Calculated properties

crystal, case, method, result
Co(acac) adsorbed on Si-terminated CoSi2(111), acac: acetylacetonate, rev-vdW-DF2, length of the Co–O bond in the adsorbed state 2.06 angstrom; maximum C-O bond length within the adsorbate 1.40 angstrom
Co(CO)₂* on Al/Co-terminated CoAl(110), -, rev-vdW-DF2, length of the Co–O bond in the adsorbed state 1.96 angstrom